[rev-vdW-DF2] reaction Ru(CO)5(g) + 3/2 AlH(CH3)2(g) → RuAl(s) + 1/2 Al(CH3)3(g) + 5 CO(g) + 3/2 CH4(g) (remark: this method missed its lab check, putting depositions too far uphill): ΔE_elec of reaction = 0.48 eV, free energy change of the reaction at 200 °C, 1 bar of each gas = -2.26 eV, free energy change of the reaction at 300 °C, 1 bar of each gas = -2.81 eV, free energy change of the reaction at 400 °C, 1 bar of each gas = -3.34 eV
[optB88-vdW//rev-vdW-DF2] the reaction 5 TiCl4(g) + 16 SiH2Cl2(g) → Ti5Si3(s) + 13 SiCl4(g) + 16 H2(g) (remark: this method missed its lab check, putting depositions too far uphill): ΔE_elec of reaction = 3.01 eV, free energy change of the reaction at 200 °C, 1 bar of each gas = 0.57 eV, free energy change of the reaction at 300 °C, 1 bar of each gas = 0.18 eV, free energy change of the reaction at 400 °C, 1 bar of each gas = -0.24 eV
[rev-vdW-DF2] reaction Ni(Me-amd)2(g) + 4 Zn(C2H5)2(g) → Ni(s) + 4 Zn(g) + 10 C2H4(g) + 4 HCN(g) + 7 H2(g), Me-amd: N,N'-dimethylacetamidinate (remark: this method missed its lab check, putting depositions too far uphill): ΔE_elec of reaction = 15.38 eV, free energy change of the reaction at 200 °C, 1 bar of each gas = 0.54 eV, free energy change of the reaction at 300 °C, 1 bar of each gas = -2.09 eV, free energy change of the reaction at 400 °C, 1 bar of each gas = -4.72 eV
[RPBE//rev-vdW-DF2] reaction MoH2Cp2(g) + 5 O2(g) → Mo(s) + 10 CO(g) + 6 H2(g) (remark: this method missed its lab check, putting depositions too far uphill): ΔE_elec of reaction = -9.54 eV, free energy change of the reaction at 200 °C, 1 bar of each gas = -17.93 eV, free energy change of the reaction at 300 °C, 1 bar of each gas = -19.40 eV, free energy change of the reaction at 400 °C, 1 bar of each gas = -20.87 eV
[r²SCAN+rVV10//rev-vdW-DF2] reaction Ni(dmap)2(g) + Si2H6(g) → NiSi2(s) + Hdmap(g) + CH3N(CH3)CH2C(CH3)O(g) + 3 H2(g), Hdmap: 1-dimethylamino-2-propanol, dmap: 1-dimethylamino-2-propoxide (remark: this method missed its lab check, putting depositions too far uphill): ΔE_elec of reaction = -1.19 eV, free energy change of the reaction at 200 °C, 1 bar of each gas = -3.45 eV, free energy change of the reaction at 300 °C, 1 bar of each gas = -3.88 eV, free energy change of the reaction at 400 °C, 1 bar of each gas = -4.31 eV
[rev-vdW-DF2] MoSi2(s) formation via MoO2Cl2(g) + 10 SiHCl3(g) → MoSi2(s) + 8 SiCl4(g) + 3 H2(g) + 2 H2O(g) (remark: this method missed its lab check, putting depositions too far uphill): ΔE_elec of reaction = -2.37 eV, free energy change of the reaction at 200 °C, 1 bar of each gas = -2.42 eV, free energy change of the reaction at 300 °C, 1 bar of each gas = -2.46 eV, free energy change of the reaction at 400 °C, 1 bar of each gas = -2.51 eV
[r²SCAN+rVV10//rev-vdW-DF2] the reaction Pt(MeCp)(CH3)3(g) + 9 HCOOH(g) → Pt(s) + 18 CO(g) + 17 H2(g) (remark: this method missed its lab check, putting depositions too far uphill): ΔE_elec of reaction = 24.20 eV, free energy change of the reaction at 200 °C, 1 bar of each gas = 3.87 eV, free energy change of the reaction at 300 °C, 1 bar of each gas = 0.52 eV, free energy change of the reaction at 400 °C, 1 bar of each gas = -2.87 eV
[r²SCAN+rVV10//rev-vdW-DF2] reaction Mo((CH3)3CN)2(N(CH3)2)2(g) + N2H4(g) → MoN(s) + 2 CH3C(CH2)CH3(g) + 4 HCN(g) + 7 H2(g) + 1/2 N2(g) (remark: this method missed its lab check, putting depositions too far uphill): ΔE_elec of reaction = 8.51 eV, free energy change of the reaction at 200 °C, 1 bar of each gas = -1.05 eV, free energy change of the reaction at 300 °C, 1 bar of each gas = -2.64 eV, free energy change of the reaction at 400 °C, 1 bar of each gas = -4.24 eV
[optB88-vdW//rev-vdW-DF2] reaction 1/2 [Cu(iPr-amd)]2(g) + 1/2 [Al(N(CH3)2)3]2(g) + 1/2 H2(g) → Cu(s) + Al(N(CH3)2)2(iPr-amd)(g) + HN(CH3)2(g), iPr-amd: N,N'-diisopropylacetamidinate (remark: this method missed its lab check, putting depositions too far uphill): ΔE_elec of reaction = -0.63 eV, free energy change of the reaction at 200 °C, 1 bar of each gas = -1.26 eV, free energy change of the reaction at 300 °C, 1 bar of each gas = -1.41 eV, free energy change of the reaction at 400 °C, 1 bar of each gas = -1.55 eV
[r²SCAN+rVV10//rev-vdW-DF2] reaction Co(CO)4(g) + SiHCl3(g) + H2(g) → CoSi(s) + 4 CO(g) + 3 HCl(g) (remark: this method missed its lab check, putting depositions too far uphill): ΔE_elec of reaction = 3.79 eV, free energy change of the reaction at 200 °C, 1 bar of each gas = 1.07 eV, free energy change of the reaction at 300 °C, 1 bar of each gas = 0.55 eV, free energy change of the reaction at 400 °C, 1 bar of each gas = 0.03 eV
[rev-vdW-DF2] reaction Cu(hfac)(vtms)(g) + 11/6 [AlH(CH3)2]3(g) → CuAl2(s) + AlH2(hfac)(g) + 5/2 Al(CH3)3(g) + vtms(g) + 7/2 CH4(g), hfac: hexafluoroacetylacetonate, vtms: vinyltrimethylsilane, SiC5H12 (remark: this method missed its lab check, putting depositions too far uphill): ΔE_elec of reaction = -1.54 eV, free energy change of the reaction at 200 °C, 1 bar of each gas = -4.85 eV, free energy change of the reaction at 300 °C, 1 bar of each gas = -5.53 eV, free energy change of the reaction at 400 °C, 1 bar of each gas = -6.20 eV
[RPBE//rev-vdW-DF2] reaction Ti(C6H6)2(g) + 14 H2(g) + 2 SiH4(g) → TiSi2(s) + 12 CH4(g) (remark: this method missed its lab check, putting depositions too far uphill): ΔE_elec of reaction = -16.01 eV, free energy change of the reaction at 200 °C, 1 bar of each gas = -10.99 eV, free energy change of the reaction at 300 °C, 1 bar of each gas = -10.49 eV, free energy change of the reaction at 400 °C, 1 bar of each gas = -9.95 eV